Calculated properties

Crystal & System & Theory & Remark & Result \\
\hline
180° DW on (010) in o-HfO$_2$ (Pca21) & with the tetragonal pattern reversed and the polar layers in register, which is locally Pbca, strained across the polar axis by 0% along a and -3% along b & r2SCAN meta-GGA & not checked against measurements & change in polarisation across the wall, with O crossing the cation plane 135.4 μC/cm2 \\
180° DW on (100) in o-ZrO$_2$ (Pca21) & biaxially strained by -2% in the plane normal to the polar axis, with the tetragonal pattern kept and the polar layers offset by half a cell & GGA-PBEsol & not checked against measurements & change of P across the DW, with O remaining inside its cation tetrahedron 122.0 μC/cm2 \\